O dangling bond with a single Al back neighbor near the interface of an amorphous Al<sub>2</sub>O<sub>3</sub> film on monolayer WSe<sub>2</sub>, 1.0 Å into the amorphous Al2O3 from interface 2, Fermi level at the VBM of monolayer WSe2, against H2 molecules
functional: HISS
remark: one site in one model; not checked against measurements
E<sub>form</sub>(q = 0) with respect to the H-passivated site: 2.99 eV

reaction TiBr4* + SiCl3* → TiBr3* + SiBrCl3* on Si-terminated TiSi(210) (axes b < c < a)
functional: rev-vdW-DF2
remark: this method missed its lab check; close to its periodic image, so may depend on the cell's size; a lower path, on which other bonds change too, may exist; the barrier may be too low, as DFT didn't follow the whole path
reaction barrier referenced to the separately adsorbed reactants: 1.78 eV